Calculated properties

Within r2SCAN, CuRh2Se4 [Fd-3m] is found to have an ε<sub>2</sub> at 3 eV excluding the intraband (Drude) term of 11 and an ε<sub>2</sub> at 5 eV excluding the intraband (Drude) term of 6.1.